Formula & System & Functional & Remark & Result \\
\hline
V_O–N complex near the a-Al2O3/a-InGaZnO4 interface & 2.5 Å into the a-InGaZnO4 from interface 2 & DFT-r2SCAN & one site in one model; a metastable level in HSE06; the glass itself may hold the carrier; includes a wider rearrangement of the stack; the same calculation in HSE06 missed its lab check & Fermi level above the amorphous InGaZnO4 VBM at which charge states +2 and +1 have equal formation energy 1.24 eV; Fermi level above the amorphous InGaZnO4 VBM at which charge states +1 and 0 have equal formation energy 1.48 eV; Fermi level above the amorphous InGaZnO4 VBM at which charge states 0 and -1 have equal formation energy 0.55 eV \\
H-decorated O vacancy near the interface of amorphous SiO2 on amorphous InGaZnO4 (interface model 2) & 6.6 Å into the a-InGaZnO4 from interface 1 & HISS & one site in one model; one charge is only metastable; the passivant doesn't stay bonded at the defect; includes a wider rearrangement of the stack; its depth differs with its charge; the same calculation in HSE06 missed its lab check & Fermi level above the amorphous InGaZnO4 VBM at which charge states +3 and +2 have equal formation energy 4.70 eV \\